Q: What does a dielectric-dependent hybrid+SOC give for CaZrO₃/SrTiO₃ grown on SrTiO₃(001)?
A: The valence band step from SrTiO₃ to CaZrO₃ is -0.719 eV, the theoretical Eg(CaZrO₃) is 6.23 eV and the theoretical Eg(SrTiO₃) is 3.45 eV.

Task: estimate the r²SCAN+rVV10 result for HfTe₂(0001) (P3̄m1) grown on WP₂(010) (Cmc2₁).
Answer: work of separation W_sep 0.319 J/m^2, shortest interatomic distance across the interface 3.19 Å and work function of HfTe₂ minus that of WP₂ -0.174 eV

Q: What does r²SCAN+rVV10 give for NaMgF₃(001) (Pnma) grown on K₂SO₄(001) (Pnma)?
A: The work of separation W_sep is 0.381 J/m^2, the shortest interatomic distance across the interface is 2.09 Å and the dipole-induced potential shift at the interface is 1.98 eV.

Q: What does r²SCAN+rVV10 with HSE06 band edges give for a NiSb(101̄0) (P6₃/mmc)/HfO₂(101̄) (P2₁/c) Schottky contact, coincidence cell 2 (remark: this method failed a lab check: a barrier's change between two metals on one substrate)?
A: The Ec − EF at the interface is 2.28 eV and the EF − Ev at the interface is 3.38 eV.

Task: estimate the r2SCAN result for TaY on amorphous HfO2 (remark: a learned potential made the glass; this method failed a lab check: effective work function on HfO₂).
Answer: Φm,eff 3.31 eV

Q: What does r²SCAN+rVV10 with HSE06 band edges give for Pnma SrHfO3(101) on P-43m Cu3NbSe4(100)?
A: The valence band step from Cu₃NbSe₄ to SrHfO₃ is -1.53 eV and the conduction band step from Cu₃NbSe₄ to SrHfO₃ is 2.07 eV.

Q: What does r²SCAN+rVV10 give for LiCl(100) (Fm3̄m) grown on NiCl₂(0001) (R3̄m)?
A: The work of separation W_sep is 0.195 J/m^2, the shortest interatomic distance across the interface is 3.46 Å and the dipole-induced potential shift at the interface is 0.0215 eV.

Task: estimate the r2SCAN result for tetragonal BCoFe [#141].
Answer: net spin moment 1.3 μ_B/atom

Q: What does HSE06+SOC give for InₓGa₁₋ₓAs (x = 0.6875)/AlAs₁₋ₓSbₓ (x = 0.3125) grown on In₀.₆₂₅Al₀.₃₇₅As(001)?
A: The conduction band step from In₀.₆₈₇₅Ga₀.₃₁₂₅As to AlAs₀.₆₈₇₅Sb₀.₃₁₂₅ is 0.908 eV, the valence band step from AlAs₀.₆₈₇₅Sb₀.₃₁₂₅ to In₀.₆₈₇₅Ga₀.₃₁₂₅As is 0.102 eV, the theoretical Eg(In₀.₆₈₇₅Ga₀.₃₁₂₅As) is 0.464 eV and the theoretical Eg(AlAs₀.₆₈₇₅Sb₀.₃₁₂₅) is 1.47 eV.

Task: estimate the r2SCAN result for hexagonal TeZr [#187].
Answer: bulk modulus 100 GPa

Q: What does HSE06+SOC give for In₀.₀₆₂₅Al₀.₄₃₇₅Ga₀.₅N/AlN grown on AlN(0001) (remark: this method failed a lab check: barrier for holes)?
A: The valence band step from AlN to In₀.₀₆₂₅Al₀.₄₃₇₅Ga₀.₅N is 0.568 eV.

Task: estimate the r²SCAN+rVV10 result for KBr(100) (Fm3̄m) grown on YNiBi(100) (F4̄3m).
Answer: work of separation W_sep 0.689 J/m^2, shortest interatomic distance across the interface 2.75 Å and dipole-induced potential shift at the interface -2.23 eV

Task: estimate the r²SCAN+rVV10 result for KMgF₃(110) (Pm3̄m) grown on ZnF₂(100) (P4₂/mnm).
Answer: work of separation W_sep 1.21 J/m^2, shortest interatomic distance across the interface 1.95 Å and dipole-induced potential shift at the interface -0.871 eV

Q: What does r²SCAN+rVV10 with HSE06 band edges give for SiS₂(010) (Ibam) on top of ZnGeAs₂(100) (I4̄2d)?
A: The valence band step from ZnGeAs₂ to SiS₂ is -1.94 eV and the conduction band step from ZnGeAs₂ to SiS₂ is 0.918 eV.

Q: What does r²SCAN+rVV10 with HSE06 band edges give for an In(110) (I4/mmm)/LiBr(100) (Fm3̄m) Schottky contact (remark: this method failed a lab check: a barrier's change between two metals on one substrate)?
A: The Ec − EF at the interface is 2.86 eV and the EF − Ev at the interface is 3.27 eV.

Q: What does r2SCAN give for tetragonal Ge₂Ni₉Si [#123] (remark: the magnetic order is undecided)?
A: The largest local moment is 0.07 μ_B, the μ0M is 0.03 T and the modulus of the electron spin polarization P(EF) is 36 %.

Q: What does r²SCAN+rVV10 give for monolayer phosphorene on TiN(110) (remark: the sheet didn't stay whole)?
A: The unrelaxed work of adhesion is 1.81 J/m^2, the interfacial separation d_int is 2.45 Å, the contact work function is 3.06 eV and the VL shift on addition of the two-dimensional layer is 1.33 eV.

Task: estimate the r²SCAN+rVV10 with HSE06 band edges result for a Pd₁₃Te₃(100) (Fd3̄m)/MgO(100) (Fm3̄m) Schottky contact (remark: this method failed a lab check: a barrier's change between two metals on one substrate).
Answer: Ec − EF at the interface 3.88 eV and EF − Ev at the interface 2.82 eV

Q: What does r²SCAN+rVV10 give for Nb(110) (Im3̄m) grown on AlN(112̄0) (P6₃mc), coincidence cell 2?
A: The shortest interatomic distance across the interface is 2.25 Å and the dipole-induced potential shift at the interface is 1.10 eV.

Task: estimate the HSE06+SOC result for In0.0625Al0.9375As/Al0.25Ga0.75As0.0625Sb0.9375 on InP(001).
Answer: conduction band step from In₀.₀₆₂₅Al₀.₉₃₇₅As to Al₀.₂₅Ga₀.₇₅As₀.₀₆₂₅Sb₀.₉₃₇₅ 0.301 eV, valence band step from Al₀.₂₅Ga₀.₇₅As₀.₀₆₂₅Sb₀.₉₃₇₅ to In₀.₀₆₂₅Al₀.₉₃₇₅As -1.10 eV, theoretical Eg(In₀.₀₆₂₅Al₀.₉₃₇₅As) 1.66 eV and theoretical Eg(Al₀.₂₅Ga₀.₇₅As₀.₀₆₂₅Sb₀.₉₃₇₅) 0.857 eV

Q: What does r²SCAN+rVV10 give for TiN(100) (Fm3̄m) grown on TiH₂(112) (I4/mmm)?
A: The work of separation W_sep is 2.66 J/m^2, the shortest interatomic distance across the interface is 2.01 Å and the work function of TiN minus that of TiH₂ is -0.432 eV.

Task: estimate the r²SCAN+rVV10 result for Pmmn RuB2(001) on P42/mnm SnO2(101).
Answer: shortest interatomic distance across the interface 2.04 Å and dipole-induced potential shift at the interface -2.00 eV

Q: What does r²SCAN+rVV10 with HSE06 band edges give for Bi₄Si₃O₁₂(110) (I4̄3d) on top of Bi₁₂GeO₂₀(110) (I23)?
A: The valence band step from Bi₁₂GeO₂₀ to Bi₄Si₃O₁₂ is -0.580 eV and the conduction band step from Bi₁₂GeO₂₀ to Bi₄Si₃O₁₂ is 0.883 eV.

Q: What does r²SCAN+rVV10 give for KMgF₃(100) (Pm3̄m) grown on SrSnO₃(010) (Pnma)?
A: The work of separation W_sep is 2.05 J/m^2, the shortest interatomic distance across the interface is 1.95 Å and the dipole-induced potential shift at the interface is 0.508 eV.

Task: estimate the r²SCAN+rVV10 with HSE06 band edges result for Al₄CO₄(110) (Cmc2₁) on top of AlGaN₂(010) (Pmc2₁) [wurtzite (10-10)].
Answer: valence band step from AlGaN₂ to Al₄CO₄ 0.555 eV and conduction band step from AlGaN₂ to Al₄CO₄ 1.38 eV

Q: What does r²SCAN+rVV10 give for Ga₂O₃(100) (C2/m) grown on CuBSe₂(110) (I4̄2d)?
A: The work of separation W_sep is 0.285 J/m^2, the shortest interatomic distance across the interface is 2.92 Å and the dipole-induced potential shift at the interface is 0.359 eV.

Task: estimate the HSE06+SOC result for ZnₓCd₁₋ₓSe (x = 0.0625)/ZnₓMg₁₋ₓSe (x = 0.5) grown on InP(001).
Answer: conduction band step from Zn₀.₀₆₂₅Cd₀.₉₃₇₅Se to Zn₀.₅Mg₀.₅Se 0.977 eV, valence band step from Zn₀.₅Mg₀.₅Se to Zn₀.₀₆₂₅Cd₀.₉₃₇₅Se 0.431 eV, theoretical Eg(Zn₀.₀₆₂₅Cd₀.₉₃₇₅Se) 1.36 eV and theoretical Eg(Zn₀.₅Mg₀.₅Se) 2.76 eV

Q: What does r²SCAN+rVV10 give for PbTiO₃(100) (P4mm) grown on GaAs(110) (F4̄3m)?
A: The work of separation W_sep is 0.655 J/m^2, the shortest interatomic distance across the interface is 1.95 Å and the dipole-induced potential shift at the interface is -0.270 eV.

Task: estimate the r²SCAN+rVV10 result for TaN(101̄0) (P6̄m2) grown on MgO(100) (Fm3̄m) (remark: this method failed a lab check: work of separation).
Answer: work of separation W_sep 2.31 J/m^2

Q: What does r²SCAN+rVV10 give for Pt(111) (Fm3̄m) grown on GaF₃(0001) (R3̄c) (remark: this method failed a lab check: work of separation)?
A: The work of separation W_sep is 0.971 J/m^2.

Q: What does r²SCAN+rVV10 give for BaS(100) (Fm3̄m) grown on KCl(100) (Fm3̄m), coincidence cell 2?
A: The work of separation W_sep is 0.232 J/m^2, the shortest interatomic distance across the interface is 3.56 Å and the dipole-induced potential shift at the interface is -0.0798 eV.

Q: What does r²SCAN+rVV10 give for TiN(001) on KTaO3(110) (cubic perovskite structure) (remark: this method failed a lab check: a work of adhesion's change between two substrates)?
A: The work of separation W_sep is 0.930 J/m^2, the work of adhesion (limited to the metal's work of cohesion) is 0.932 J/m^2 and the contact angle (CA) is 119 °.